Simulation summary

compound & space group & functional & remark & mixing energy relative to Sc$_{6}$S$_{5}$ and Sc$_{6}$Te$_{5}$ in the C2/m structure [meV atom⁻¹] \\
\hline
Sc$_{6}$Te$_{3}$S$_{2}$ & C2 & r²SCAN+SOC & doubtful: the cell and its end members may not have kept one structure & 34.91 \\